We ran harmonic transition-state theory on optB88-vdW//rev-vdW-DF2 on the reaction Ru(cyclo[C(CHCH3)CHCHCHCH])(dmpd)* → Ru(dmpd)* + cyclo[C(CHCH3)CHCHCHCH]* on Ru(0001) (dmpd: 2,4-dimethylpentadienyl) (remark: the same calculation in rev-vdW-DF2 missed its lab check on barriers; the barrier may be far too high, as the path may not begin at the reactant's lowest pose) and found that its log10 of the rate constant of the forward reaction in s⁻¹ at 200 °C is 5.4, its log10 of the rate constant of the forward reaction in s⁻¹ at 300 °C is 6.8, its log10 of the rate constant of the forward reaction in s⁻¹ at 400 °C is 7.7 and its lg(k_rev/s⁻¹) at 300 °C, site-normalised, unit coverages is 3.0.
When H–Si bond scission in adsorbed SiH to give adatoms on bromine-precovered Mo(110) (6.2 Br atoms/nm²) (slab area 1.12 × 10⁻¹⁴ cm² per cell) is calculated with harmonic transition-state theory on RPBE//rev-vdW-DF2, the log10 of the rate constant of the forward reaction in s⁻¹ at 200 °C is 7.9, the log10 of the rate constant of the forward reaction in s⁻¹ at 300 °C is 8.9, the log10 of the rate constant of the forward reaction in s⁻¹ at 400 °C is 9.6 and the lg(k_rev/s⁻¹) at 300 °C, site-normalised, unit coverages is 8.8.